C26H28CoN6O8 (#2)
functional: r2SCAN+rVV10
⟨μ_spin(Co)⟩ including induced moments: 3 μ_B